Calculated properties

(11-20) AlSiCN surface (space group P3m1), thickness t = 7.7 Å
functional: r²SCAN
surface energy: 2.7 J/m²

(1 0 0) Zr2TiGa2 surface (space group P4/mbm), thickness t = 10.5 Å
functional: BEEF-vdW
remark: doubtful: it includes the strain energy of another functional's geometry
surface energy: 2.1 J/m²

(11-20) ordered InP0.8As0.2 surface (space group R-3m), thickness t = 7.7 Å
functional: HISS
remark: doubtful: it includes the strain energy of another functional's geometry
surface energy: 0.6 J/m²

(0 1 0) NbW3Mo2 surface (space group Imma), thickness t = 9.5 Å
functional: GGA-PBEsol
surface energy: 4.0 J/m²

(1 1 0) Pb3Sn2Se2Te3 surface (space group C2/m), thickness t = 8.3 Å
functional: GGA-PBEsol
surface energy: 0.4 J/m²

(1 0 0) ZrNi2Si2 surface (space group P4/nmm), thickness t = 3.8 Å
functional: r2SCAN+rVV10
remark: doubtful: it includes the strain energy of another functional's geometry
surface energy: 2.2 J/m²

(1 0 0) Zr2Ti2BiSb surface (space group I4mm), thickness t = 6.0 Å
functional: r²SCAN
surface energy: 1.6 J/m²

CrB-type ScSi (space group Cmcm), (100) surface, 5.9 Å film
functional: GGA-PBEsol
surface energy: 2.0 J/m²

(0 0 1) SrAg2AlSe4 surface (space group I222), thickness t = 7.8 Å
functional: r²SCAN
surface energy: 0.4 J/m²

La4YCu5 (space group P4/mmm), (110) surface, 10.0 Å film
functional: HSEsol
remark: doubtful: it includes the strain energy of another functional's geometry
surface energy: 0.9 J/m²

ZrAgAl (space group P-6m2), (11-20) surface, 11.2 Å film
functional: LDA
remark: doubtful: it includes the strain energy of another functional's geometry
surface energy: 2.0 J/m²

(1 1 0) Ag4SnSb surface (space group P4/mmm), thickness t = 5.2 Å
functional: r²SCAN
surface energy: 0.4 J/m²

ScCu2Si (space group Cmcm), (001) surface, 12.6 Å film
functional: r²SCAN
surface energy: 1.8 J/m²

(0001) Ba3MnN3 surface (space group P6_3/m), thickness t = 13.6 Å
functional: r²SCAN
surface energy: 0.5 J/m²

(1 1 0) MgZrPtAg surface (space group F-43m), thickness t = 9.3 Å
functional: r²SCAN
surface energy: 1.3 J/m²

Zr6Al2P (space group P-62m), (10-10) surface, 13.0 Å film
functional: MACE-MPA-0 (machine-learned potential)
surface energy: 1.7 J/m²

(1 1 0) CaZn surface (space group Pm-3m), thickness t = 10.2 Å
functional: r²SCAN
surface energy: 0.7 J/m²

(10-10) MgCd2Se3 surface (space group P-3m1), thickness t = 3.4 Å
functional: LDA
remark: doubtful: it includes the strain energy of another functional's geometry
surface energy: 0.5 J/m²

(0 1 0) Mn6Co5Ge surface (space group Cmmm), thickness t = 12.1 Å
functional: PET-OMat-S (machine-learned potential)
surface energy: 2.3 J/m²

(1 1 0) HfS surface (space group I4_1md), thickness t = 11.9 Å
functional: r2SCAN+SOC
remark: doubtful: it includes the strain energy of another functional's geometry
surface energy: 1.7 J/m²

(0 1 0) AgCdInSe3 surface (space group Cm), thickness t = 8.5 Å
functional: MACE-MPA-0+D3(BJ) (machine-learned potential)
surface energy: 0.4 J/m²

(1 1 0) PtAuAgZn surface (space group P4mm), thickness t = 4.1 Å
functional: HSE06
remark: doubtful: it includes the strain energy of another functional's geometry
surface energy: 1.2 J/m²

WPd4Au (space group Pmmm), (110) surface, 4.5 Å film
functional: r²SCAN
surface energy: 1.5 J/m²

wurtsalt ZnZrN2 (space group P3m1), (11-20) surface, 6.5 Å film
functional: HSE06
surface energy: 1.5 J/m²

V3Cr (space group Immm), (010) surface, 4.1 Å film
functional: PET-OMat-S (machine-learned potential)
surface energy: 2.6 J/m²

Cd4ZnS4Se (space group Imm2), (100) surface, 8.1 Å film
functional: HSE06
surface energy: 0.4 J/m²

(10-10) InTeS2 surface (space group R-3m), thickness t = 4.4 Å
functional: LDA
remark: doubtful: it includes the strain energy of another functional's geometry
surface energy: 0.6 J/m²

(1 1 0) Sr4Mg3Zn2 surface (space group C2/m), thickness t = 8.5 Å
functional: GGA-PBEsol
surface energy: 0.7 J/m²

Sc5PSe4 (space group I4/m), (100) surface, 4.3 Å film
functional: HSE06
remark: doubtful: it includes the strain energy of another functional's geometry
surface energy: 0.9 J/m²

(0 1 0) Fe2CoPt3 surface (space group Cmmm), thickness t = 17.0 Å
functional: r²SCAN
surface energy: 2.2 J/m²

(10-10) PdAg3 surface (space group P6_3/mmc), thickness t = 9.8 Å
functional: r2SCAN-L
remark: doubtful: it includes the strain energy of another functional's geometry
surface energy: 0.9 J/m²

(1 0 0) Ti3Pt3Ge2Si surface (space group Imm2), thickness t = 4.2 Å
functional: WC
remark: doubtful: it includes the strain energy of another functional's geometry
surface energy: 2.1 J/m²